DFT results

r²SCAN run on amorphous In-Zn oxide (In:Zn = 1:5), In atom (with a share of the trapped electrons; neighbours O at 2.16, 2.18, 2.18 and 2.29 Å; nearest metal Zn at 2.65 Å; 2.1 Å from the defect) at an O vacancy holding one H (charge -1; as H on metal; the missing O was bonded to 1 In and 3 Zn; nearest metals Zn at 1.6 Å, Zn at 1.9 Å, In at 2.1 Å, Zn at 2.5 Å and Zn at 3.1 Å) (remark: a learned potential made the glass; it may ionize in a larger cell; metals trap two of the electrons, and in HSE06 such forms are almost never as stable as charge +1) finished: defect-induced increase in the s-electron population of the atom's sphere = 0.11
r²SCAN run on amorphous In-Ga oxide (In:Ga = 1:2), In atom (with a share of the trapped electrons; neighbours O at 2.15, 2.21, 2.22 and 2.33 Å; nearest metal Ga at 2.58 Å; 1.54 Å from the defect) at an O vacancy with one H 3.6 Å away (charge -1; as H on metal; the missing O was bonded to 1 In and 2 Ga; the metals nearest to the vacant site are In at 1.5 Å, Ga at 1.7 Å, In at 2.5 Å, Ga at 3.0 Å and Ga at 3.3 Å) (remark: a learned potential made the glass; metals trap two of the electrons, and in HSE06 such forms are almost never as stable as charge +1) finished: defect-induced increase in the s-electron population of the atom's sphere = 0.13
r²SCAN run on amorphous In-Ga-Zn oxide (In:Ga:Zn = 1:3:2), Ga atom (with a share of the trapped electrons; neighbours O at 1.85, 1.90 and 1.92 Å; nearest metal Ga at 2.44 Å; 1.75 Å from the defect) at an O vacancy (charge 0; the missing O was bonded to 1 In and 2 Ga; nearest metals Ga at 1.6 Å, Ga at 1.8 Å, In at 2.5 Å, Ga at 3.0 Å and Zn at 3.2 Å) (remark: a learned potential made the glass) finished: defect-induced increase in the s-electron population of the atom's sphere = 0.10
r²SCAN run on amorphous indium gallium zinc oxide with an atomic ratio of In:Ga:Zn = 1:4:1, Ga atom (with a share of the trapped electrons; neighbours O at 1.86, 1.87 and 2.00 Å; nearest metal Ga at 2.47 Å; 1.52 Å from the defect) at an O vacancy (charge 0; the missing O was bonded to 3 Ga; nearest metals Ga at 1.5 Å, Ga at 1.7 Å, Ga at 2.5 Å, Ga at 3.3 Å and Ga at 3.5 Å) (remark: a learned potential made the glass) finished: defect-induced increase in the s-electron population of the atom's sphere = 0.09
r²SCAN run on amorphous Ga-Zn oxide (Ga:Zn = 1:1), Zn atom (with a share of the trapped electrons; neighbours O at 1.95, 2.04 and 2.34 Å; nearest metal Ga at 2.41 Å; 2.73 Å from the defect) at interstitial H (charge -1; as a hydroxyl; nearest metals Zn at 2.2 Å, Ga at 2.5 Å, Zn at 2.5 Å, Zn at 2.7 Å and Ga at 3.0 Å) (remark: a learned potential made the glass; metals trap two of the electrons) finished: defect-induced increase in the s-electron population of the atom's sphere = 0.07
r²SCAN run on amorphous In-Ga-O with In:Ga = 3:1, In atom (with a share of the trapped electrons; neighbours O at 2.08, 2.18 and 2.24 Å; nearest metal In at 2.97 Å; 1.56 Å from the defect) at an O vacancy (charge 0; the missing O was bonded to 3 In; nearest metals In at 1.6 Å, In at 2.2 Å, In at 2.6 Å, In at 2.8 Å and Ga at 3.0 Å) (remark: a learned potential made the glass) finished: defect-induced increase in the s-electron population of the atom's sphere = 0.20
r²SCAN run on amorphous In-Ga-O with In:Ga = 2:1, In atom (with a share of the trapped electrons; neighbours O at 2.20, 2.20, 2.26, 2.27 and 2.42 Å; nearest metal In at 2.84 Å; 3.72 Å from the defect) at interstitial H (charge -1; as a hydroxyl; nearest metals In at 2.5 Å, In at 2.6 Å, In at 2.7 Å, Ga at 2.8 Å and Ga at 3.1 Å) (remark: a learned potential made the glass; metals trap two of the electrons, and in HSE06 such forms are almost never as stable as charge +1; includes a lasting rearrangement of the glass) finished: defect-induced increase in the s-electron population of the atom's sphere = 0.11
r²SCAN run on amorphous indium gallium zinc oxide with an atomic ratio of In:Ga:Zn = 5:1:3, Ga atom (with a share of the trapped electrons; neighbours O at 1.81, 1.86 and 1.89 Å; nearest metal In at 2.66 Å; 2.52 Å from the defect) at an O vacancy holding one H (charge -1; as H on metal; the missing O was bonded to 1 In, 1 Ga and 1 Zn; nearest metals Zn at 1.5 Å, In at 2.1 Å, Ga at 2.5 Å, Zn at 3.3 Å and Zn at 3.4 Å) (remark: a learned potential made the glass; it may ionize in a larger cell; metals trap two of the electrons, and in HSE06 such forms are almost never as stable as charge +1) finished: defect-induced increase in the s-electron population of the atom's sphere = 0.07
r²SCAN run on amorphous indium gallium zinc oxide with an atomic ratio of In:Ga:Zn = 3:2:1, In atom (with a share of the trapped electrons; neighbours O at 2.25, 2.30, 2.31, 2.34 and 2.44 Å; nearest metal In at 3.09 Å; 3.0 Å from the defect) at interstitial H (charge -1; as a hydroxyl; nearest metals Ga at 2.5 Å, In at 2.7 Å, In at 2.9 Å, In at 2.9 Å and In at 3.0 Å) (remark: a learned potential made the glass; it may ionize in a larger cell; metals trap two of the electrons, and in HSE06 such forms are almost never as stable as charge +1; includes a lasting rearrangement of the glass) finished: defect-induced increase in the s-electron population of the atom's sphere = 0.14
r²SCAN run on amorphous Ga-Zn-O with Ga:Zn = 5:1, Ga atom (with a share of the trapped electrons; neighbours O at 1.90, 1.96 and 1.99 Å; nearest metal Zn at 2.60 Å; 1.54 Å from the defect) at an O vacancy (charge 0; the missing O was bonded to 1 Ga and 2 Zn; nearest metals Ga at 1.5 Å, Zn at 1.6 Å, Zn at 2.5 Å, Ga at 3.2 Å and Ga at 3.5 Å) (remark: a learned potential made the glass) finished: defect-induced increase in the s-electron population of the atom's sphere = 0.12
r²SCAN run on In2O3 with an amorphous structure, In atom (with a share of the trapped electrons; neighbours O at 2.10, 2.16, 2.16 and 2.58 Å; nearest metal In at 2.75 Å; 3.05 Å from the defect) at interstitial H (charge -1; as a hydroxyl; nearest metals In at 2.6 Å, In at 2.7 Å, In at 2.7 Å, In at 2.9 Å and In at 2.9 Å) (remark: a learned potential made the glass; metals trap two of the electrons, and in HSE06 such forms are almost never as stable as charge +1; includes a lasting rearrangement of the glass) finished: defect-induced increase in the s-electron population of the atom's sphere = 0.09
r²SCAN run on amorphous indium gallium zinc oxide with an atomic ratio of In:Ga:Zn = 4:1:1, In atom (with a share of the trapped electrons; neighbours O at 2.08, 2.18 and 2.32 Å; H at 2.19 Å; nearest metal In at 2.90 Å; 1.64 Å from the defect) at an O vacancy holding one H (charge -1; as H on metal; the missing O was bonded to 4 In; nearest metals In at 1.6 Å, In at 2.0 Å, In at 2.3 Å, In at 2.7 Å and In at 3.8 Å) (remark: a learned potential made the glass; it may ionize in a larger cell; metals trap two of the electrons, and in HSE06 such forms are almost never as stable as charge +1) finished: defect-induced increase in the s-electron population of the atom's sphere = 0.15